{"formula": "interstitial H in a-InGaZnO4 at a reduced density of 5.53 g/cm³", "case": "mean over sites", "xc": "DD-PBE0", "remark": "a learned potential made the glass; not checked against measurements", "E_m,min for one proton hop to another O, q = +1 [eV]": 0.70}